Calculated properties

Within PET-OMAD-S (machine-learned potential), Zn<sub>2</sub>Na (Fd-3m) is found to have a longitudinal wave speed c<sub>L</sub> in a polycrystal of 3.825 km/s, a transverse elastic wave velocity in the polycrystal of 2.169 km/s and an elastic Debye temperature θ<sub>D</sub> of 274.8 K.

TiZr<sub>2</sub>HfN<sub>4</sub> (I-4m2) was studied in DFT (PBEsol), where its electron-phonon resistivity at 300 K equals 18.7 uOhm cm.

TiB (titanium monoboride) (Pnma) was studied in DFT (PBEsol), where its B<sub>0</sub> equals 218 GPa.

CsAu (caesium auride) (Pm-3m) (biaxial ε<sub>∥</sub> = -1.2%, (110) plane) was studied in WC, where its m<sub>h</sub>* (harmonic average over directions) equals 0.103 mₑ.